DFT results

Crystal  Space group  Functional  Calculated band gap [eV]
orthorhombic V$_2$MoO$_8$  #35  HSE06 hybrid DFT  2.12